crystal; space group; method; volume [Å³ per atom]
Nb2WMo; P4/mmm, no. 123; LDA; 16.0
VWCN; P3m1, no. 156; PET-OMat-S (machine-learned potential); 9.8
Mg3Au2Ag; P4/mmm, no. 123; BEEF-vdW; 18.7
NaAg3HfS4; P-43m, no. 215; MACE-MPA-0 (machine-learned potential); 26.1